Computed values

Q: What does r2SCAN give for the 193Ir nuclear gamma resonance (NGR) spectrum of orthorhombic Sc3Ir (space group #62)?
A: The iridium isomer shift referenced to metallic iridium is 2.87 mm/s.

Task: estimate the r2SCAN result for Na2PdTeO6 (space group P-31c).
Answer: EFG Vzz (Na) -0.23 ×10²¹ V/m², asymmetry parameter of the electric field gradient at Na 0.00, Na quadrupolar coupling constant CQ (absolute value) 0.569 MHz, highest ν_NQR(Na) 0.284 MHz, EFG Vzz (Te) 4.85 ×10²¹ V/m² and asymmetry parameter of the electric field gradient at Te 0.00